Calculated properties

BaPbZr2O6 (Pmm2, #25) by revPBE → bulk modulus 120 GPa
Ni2GeSi (Pmm2) by DFT-PBEsol → bulk modulus 170 GPa
LiAl5O8 (Pmna, #53) by MACE-MPA-0 (machine-learned potential) → bulk modulus 200 GPa
NaLiTa2O6 (R3) by SevenNet-0 (machine-learned potential) → bulk modulus 70 GPa
Sc2In3AlN6 (P3m1, #156) by PET-MAD-S 1.6 (machine-learned potential) → bulk modulus 206 GPa
Na2HgSI (P4/mmm) by WC → bulk modulus 23 GPa
CsRbK2Nb4O12 (I4/mmm, #139) by DFT-PBEsol → bulk modulus 187 GPa
Mg4SnSi3N8 (R3m) by PET-OMAD-S (machine-learned potential) → bulk modulus 143 GPa
Ti2PtZn (P4mm, #99) by MACE-MPA-0 (machine-learned potential) → bulk modulus 135 GPa
In2Ga4Al6As3P9 (P1, #1) by GFN1-xTB (tight binding) → bulk modulus 69 GPa
HfNbAl6 (C2/m, #12) by PET-MAD-S 1.6 (machine-learned potential) → bulk modulus 116 GPa
V2CO (R-3m, #166) by PET-OMat-S (machine-learned potential) → bulk modulus 188 GPa
ZrTiW12 (Cmmm, #65) by MACE-MPA-0 (machine-learned potential) → bulk modulus 292 GPa
B2 AlCo (Pm-3m, #221) by r2SCAN+rVV10 → bulk modulus 203 GPa [experiment: bulk modulus = 162 GPa (CsCl type)]
MgCdZnO3 (P3m1, #156) by DFT-PBE → bulk modulus 108 GPa
Al5In2GaAs8 (I-4m2, #119) by PET-MAD-S 1.6 (machine-learned potential) → bulk modulus 64 GPa
NaAgLi2S2 (P-4m2, #115) by DFT-PBE → bulk modulus 42 GPa
LaYScTl9 (P3m1, #156) by MACE-MPA-0 (machine-learned potential) → bulk modulus 45 GPa
TiV3Mn4B4 (Amm2, #38) by SevenNet-l3i5 (machine-learned potential) → bulk modulus 261 GPa
Na3LiH4 (Pm-3m, #221) by DFT-PBE → bulk modulus 26 GPa
Ta3Fe (Fm-3m, #225) by PET-OMat-S (machine-learned potential) → bulk modulus 197 GPa
Pd4TeSe7 (P3m1) by PET-OMAD-S (machine-learned potential) → bulk modulus 71 GPa
Fe4Pt3Pd (Cmmm) by PET-OMat-S (machine-learned potential) → bulk modulus 184 GPa
ZnScGaO4 (Imma, #74) by MACE-MPA-0+D3(BJ) (machine-learned potential) → bulk modulus 174 GPa
ZnCd4S4Te (I-4m2) by Stillinger-Weber (force field) → bulk modulus 63 GPa
SnGe2SiO8 (Pmmm, #47) by rigid-ion Morse (force field) → bulk modulus 269 GPa
Si2Se3S (C2) by PET-OMat-S (machine-learned potential) → bulk modulus 20 GPa
B1 lutetium monoselenide by DFT-PBE → bulk modulus 83 GPa
Fe5PtNi4 (Pmmm) by MACE-MPA-0 (machine-learned potential) → bulk modulus 184 GPa
CrNi3 (P-6m2, #187) by MEAM (force field) → bulk modulus 182 GPa
TaNb5N6 (Pmm2, #25) by MACE-MPA-0 (machine-learned potential) → bulk modulus 407 GPa
In4B2P3As3 (Cm, #8) by PET-MAD-S 1.6 (machine-learned potential) → bulk modulus 77 GPa